Simulation summary

HSE06@PBE predicts that a sheet of ordered Cd<sub>0.5</sub>Zn<sub>0.5</sub>Cl<sub>2</sub> in C2/m, no. 12 (number of layers: 1) has a calculated band gap of 5.43 eV.
PW91 gives a chalcopyrite AlAgS<sub>2</sub>(110) slab (slab thickness = 4.0 Å) an electron affinity χ of 3.74 eV.
PBE gives a WVGe<sub>2</sub>Si<sub>2</sub>(010) slab in Cmmm, no. 65 (slab thickness = 12.0 Å) a surface energy σ of 1.65 J/m2.
PBE gives a RuO<sub>2</sub>(100) slab in P4<sub>2</sub>/mnm, no. 136 (slab thickness = 8.9 Å) an electron work function of 5.62 eV. Experimentally, RuO2 (P42/mnm) has a work function of 4.9 eV.